## Co5FeS8 (F-43m)
DFT-r2SCAN results
Bader partial charge averaged over Co sites: 0.82 e
Bader partial charge averaged over Fe sites: 1.02 e
Bader partial charge averaged over S sites: -0.64 e

## Ca3Au7Sn4 (Imm2)
DFT-r2SCAN results
Bader partial charge averaged over Ca sites: 1.45 e
Bader partial charge averaged over Au sites: -0.71 e
Bader partial charge averaged over Sn sites: 0.15 e

## Rb2HgTeO4 (I-4)
r²SCAN+rVV10 results
Bader partial charge averaged over Rb sites: 0.87 e
Bader partial charge averaged over Hg sites: 0.03 e
Bader partial charge averaged over Te sites: 3.10 e
Bader partial charge averaged over O sites: -1.22 e

## BaRuRhP2 (I-4m2)
DFT-r2SCAN results
Bader partial charge averaged over Ba sites: 1.34 e
Bader partial charge averaged over Ru sites: -0.04 e
Bader partial charge averaged over Rh sites: -0.25 e
Bader partial charge averaged over P sites: -0.53 e

## RbCu(SeO4)2 (C2/m)
DFT-r2SCAN results
Bader partial charge averaged over Rb sites: 0.93 e
Bader partial charge averaged over Cu sites: 1.38 e
Bader partial charge averaged over Se sites: 2.92 e
Bader partial charge averaged over O sites: -1.02 e

## CsCdPuTe3 (Cmcm)
r²SCAN+rVV10 results
Bader partial charge averaged over Cs sites: 0.79 e
Bader partial charge averaged over Cd sites: 0.47 e
Bader partial charge averaged over Pu sites: 1.60 e
Bader partial charge averaged over Te sites: -0.95 e

## ordered Ta2.5Nb0.5Pt (P-4m2)
DFT-r2SCAN results
Bader partial charge averaged over Ta sites: 0.72 e
Bader partial charge averaged over Nb sites: 0.72 e
Bader partial charge averaged over Pt sites: -2.16 e

## Tb2Co3Ge5 (Ibam)
DFT-r2SCAN results
Bader partial charge averaged over Tb sites: 1.59 e
Bader partial charge averaged over Co sites: -0.40 e
Bader partial charge averaged over Ge sites: -0.40 e

## BaAgIn2Ge (I4mm)
DFT-r2SCAN results
Bader partial charge averaged over Ba sites: 1.28 e
Bader partial charge averaged over Ag sites: -0.58 e
Bader partial charge averaged over In sites: 0.08 e
Bader partial charge averaged over Ge sites: -0.85 e

## Pd8Pt2Al (C2/m)
DFT-r2SCAN results
Bader partial charge averaged over Pd sites: -0.19 e
Bader partial charge averaged over Pt sites: -0.19 e
Bader partial charge averaged over Al sites: 1.87 e

## C6H8Cl2N2O2Zn (Pc)
r²SCAN+rVV10 results
Bader partial charge averaged over N sites: -1.34 e
Bader partial charge averaged over H sites: 0.13 e
Bader partial charge averaged over Zn sites: 1.27 e
Bader partial charge averaged over C sites: 0.71 e
Bader partial charge averaged over O sites: -1.27 e
Bader partial charge averaged over Cl sites: -0.69 e

## ScRh3Zn2 (P-3m1)
DFT-r2SCAN results
Bader partial charge averaged over Sc sites: 1.58 e
Bader partial charge averaged over Rh sites: -0.76 e
Bader partial charge averaged over Zn sites: 0.35 e

## FeRh5Ga6 (Immm)
DFT-r2SCAN results
Bader partial charge averaged over Fe sites: -0.02 e
Bader partial charge averaged over Rh sites: -0.69 e
Bader partial charge averaged over Ga sites: 0.58 e

## Ti6Mn5Ir (Immm)
DFT-r2SCAN results
Bader partial charge averaged over Ti sites: 1.21 e
Bader partial charge averaged over Mn sites: -0.98 e
Bader partial charge averaged over Ir sites: -2.33 e

## K2TlTeS (P2_1/m)
r²SCAN+rVV10 results
Bader partial charge averaged over K sites: 0.81 e
Bader partial charge averaged over Tl sites: 0.36 e
Bader partial charge averaged over Te sites: -0.75 e
Bader partial charge averaged over S sites: -1.22 e

## Pd3B (P6322)
DFT-r2SCAN results
Bader partial charge averaged over Pd sites: -0.10 e
Bader partial charge averaged over B sites: 0.29 e